{"compound": "Lu1 O4 Pa1", "space_group": "Pmmn", "method": "r²SCAN", "mean atomic volume [Å³/atom]": 13}
{"compound": "Al3 Co5 Ge2", "space_group": "R-3m", "method": "r²SCAN", "mean atomic volume [Å³/atom]": 12}
{"compound": "Bi2 O5 Ti1", "space_group": "P21", "method": "HSE06", "computed smallest direct band-gap energy Eg,dir [eV]": 3.01, "computed Eg^SOC [eV]": 2.58}
{"compound": "Ge4 Ra3 Se1", "space_group": "I4/mcm", "method": "HSE06", "computed smallest direct band-gap energy Eg,dir [eV]": 1.18, "computed Eg^SOC [eV]": 1.18}
{"compound": "Si2 Te1 Ti4", "space_group": "Cmce", "method": "r²SCAN", "density ρ [g/cm³]": 5.34, "formation energy with respect to competing phases [meV atom⁻¹]": 26, "cohesive energy [eV/atom]": 5.13, "total density of states (TDOS) at EF [per eV per atom]": 0.61}
{"compound": "B2 Ba1 O4", "space_group": "Pbcn", "method": "r²SCAN+rVV10", "magnetic moment per atom [μ_B/atom]": 0.0}
{"compound": "Ba3 Bi1 Li3 Lu2 O9", "space_group": "C2221", "system": "(110) slab", "method": "r²SCAN", "semilocal IP [eV]": 3.18, "χ (semilocal DFT) [eV]": 0.30}
{"compound": "Mg1 Ni1 O6 Y2", "space_group": "P21/c", "method": "r²SCAN", "modulus of rigidity [GPa]": 98, "elastic modulus (E) [GPa]": 249}
{"compound": "Ti2TaCN2", "space_group": "P4/nmm", "method": "r²SCAN", "heat of formation [eV/atom]": -1.5}
{"compound": "Ti2TaC3", "space_group": "Immm", "system": "(130) surface, slab: large", "method": "BEEF-vdW, on RPBE's structures", "E_ads(H) from BEEF-vdW [eV]": -0.10}
{"compound": "Ca1 In4 Rh5", "space_group": "C2/m", "method": "PBEsol", "magnetic moment per atom [μ_B/atom]": 0.0}
{"compound": "Li2 Ni1 Sb2 Zn1", "space_group": "Pna21", "system": "(001) slab", "method": "RPBE", "energy of hydrogen adsorption with the revised Perdew–Burke–Ernzerhof (RPBE) functional [eV]": 0.32}
{"compound": "Hf1 O6 Pb2", "space_group": "Pbcn", "method": "HSE06", "computed smallest direct band-gap energy Eg,dir [eV]": 2.11}
{"compound": "two-layer pseudowollastonite (CaSiO3)", "system": "(10-1) slab", "method": "r²SCAN", "remark": "with the H2O split", "H2O adsorption energy (ΔE_ads) at a cationic metal or metalloid center [eV]": -1.26, "cation-site adsorption energy of H2O relative to that of NH3 [eV]": -0.29}
{"compound": "orthorhombic La2TiO5", "method": "evGW0 from r²SCAN", "minimum direct band gap (evGW0) [eV]": 6.33}
{"compound": "Cu1 I4 Y1", "space_group": "P4/nbm", "method": "r²SCAN+D4", "density ρ [g/cm³]": 5.35, "formation energy with respect to competing phases [meV atom⁻¹]": 123}